crystal	space group	theory	rigidity modulus [GPa]	modulus of elasticity in tension [GPa]
Zn4O2NF	Pc	r²SCAN	34	94